DFT results

At the r2SCAN level, the Pd_Al defect in V₂AlC (vanadium aluminum carbide) in P6₃/mmc, hexagonal shows a magnetic moment on the Pd atom of 0 Bohr magnetons, a relaxation volume ΔV_rel of 2.4 Å³, a shortest Pd-V interatomic distance of 2.76 angstrom and a shortest Pd-Al interatomic distance of 2.79 angstrom.